r²SCAN+U run on Sr₂La₂TaNbV₂O₁₂ in #7 finished: ρ = 6.60 g/cm^3, formation energy with respect to competing phases = 0 meV/atom